Calculated properties

transition-state theory on r²SCAN+rVV10 predicts that a single Nb adatom on Cu(110) (remark: this method missed its lab check on barriers; the adatom is metastable, as it's lower once it enters or rearranges the surface; functionals disagree on its spin; the prefactor is assumed, and may be tenfold off; only a scale, as the barrier is under 3 kT) has a rate per path of exchange with a surface atom (400 °C) of 1.2e+11 s⁻¹.